First-principles data

r²SCAN predicts that GaTcO4 (I4_1md, No. 109) has a D_calc of 6.15 g/cm^3, an E_hull (compound itself excluded from the hull) of 27 meV per atom, an E_coh of 5.14 eV/atom and a DOS at the Fermi level of 0.13 per eV per atom.
r2SCAN+rVV10 predicts that La4AsO2 (P3) has a D_calc of 6.65 g/cm^3, an E_hull (compound itself excluded from the hull) of 51 meV per atom, an E_coh of 5.93 eV/atom and a DOS at the Fermi level of 0.47 per eV per atom.
r2SCAN+U predicts that Ti3SiO6 (P-1, No. 2) has a D_calc of 4.08 g/cm^3 and an E_hull (compound itself excluded from the hull) of 53 meV per atom.
r2SCAN+U gives NaMnO2 (I4_1/amd, No. 141) a D_calc of 4.29 g/cm^3. When NaMnO2 (β, Pmmn) is measured, the density is 4.2 g/cm³.
r2SCAN+rVV10 gives ZrSnW3N6 (P-3, No. 147) a D_calc of 9.86 g/cm^3, an E_coh of 6.53 eV/atom and a DOS at the Fermi level of 0.051 per eV per atom.
r2SCAN+rVV10 gives Mg2HgO3 (R-3m, No. 166) a D_calc of 7.06 g/cm^3, an E_hull (compound itself excluded from the hull) of 22 meV per atom and an E_coh of 4.30 eV/atom.
r2SCAN+rVV10 predicts that Cu2SnPS4F (P2_1, No. 4) (non-spin-polarized) has a D_calc of 4.21 g/cm^3 and an E_coh of 3.86 eV/atom.
r2SCAN+rVV10 predicts that h-BN (P6_3/mmc, No. 194) has a D_calc of 2.33 g/cm^3, an E_hull (compound itself excluded from the hull) of -1229 meV per atom and an E_coh of 6.96 eV/atom. Experimentally, it has a density of 2.25 g/cm³ (graphite-like, crystal specific gravity) and a cohesive energy of 6.6 eV per atom (hexagonal).